Computed values

Sn3ZnO4 [Amm2, No. 38] (-1% biaxial strain in the (001) plane) was studied in MACE-MPA-0+D3(BJ) (machine-learned potential), where its V/N equals 18 Å3/atom.